Calculated properties

At the DFT-r2SCAN level, NiCuAs (space group P4/nmm, no. 129) shows a position of the reflectivity dip of 390 nm and a reflectance at the dip minimum of 36 %.